First-principles data

vdW-DF-cx gives MoCrO6 (Amm2) a hole conductivity effective mass (directional harmonic mean) of 1.493 m₀.
PBE+D3 gives LiAsBr$_{4}$ (C2/m, no. 12) a hole conductivity effective mass (directional harmonic mean) of 0.947 m₀.
optB88-vdW predicts that CaFCl (P4/nmm, no. 129) (remark: doubtful) has a hole conductivity effective mass (directional harmonic mean) of 1.528 m₀.
DFT (PBE) gives CdPbO$_{2}$ (P4mm, no. 99) (remark: doubtful) a hole conductivity effective mass (directional harmonic mean) of 0.682 m₀.
r2SCAN meta-GGA predicts that 15R-SiC has a hole conductivity effective mass (directional harmonic mean) of 0.594 m₀. When SiC (phase not stated) is measured, the hole mass is 1 m_e.
r2SCAN meta-GGA predicts that Cd$_{2}$HgZnS$_{4}$ (P3m1, no. 156) has a hole conductivity effective mass (directional harmonic mean) of 0.349 m₀.
rSCAN predicts that BaAlSiH (P3m1, no. 156) (+1% biaxial strain in the (0001) plane, other dimensions held) has a hole conductivity effective mass (directional harmonic mean) of 0.722 m₀.
optB88-vdW gives CaSnTi2O6 (Pmm2) a hole conductivity effective mass (directional harmonic mean) of 1.223 m₀.